First-principles data

| Crystal | Case | Theory | Remark | Result |
|---|---|---|---|---|
| Ge(110):H (1 ML H on the top Ge atoms) after adsorption of 4.4 O per nm² | reaction 1/2 O2(g) → O(surface), A = 1.36 nm² per surface cell | HSE06//r2SCAN+rVV10 | r2SCAN+rVV10 missed its lab check on metals | ΔE$_r$ averaged over coverage from 0 to this value -2.66 eV; average reaction energy from 1.5 per nm² to this coverage -2.71 eV |
| cleavage of the Ga–As bond by aqueous OH⁻ in the Ga(OH)$_2$(H$_2$O)-AsH$_2$ cluster model of GaAs | no additional explicit waters, 1 M etchant, hydrolysis path | ωB97M-V/C-PCM//B3LYP-D4 | this method missed its lab check; the metal has fewer neighbors than in many solids, so may react far more easily than its film; the metal may hold too few waters; with so few waters the barrier may be far off; ωB97M-V's barriers on metals are below measured ones | log10 of the pseudo-first-order Eyring rate constant per bond in s⁻¹ at 25 °C and 1 mol/L etchant -3.2 |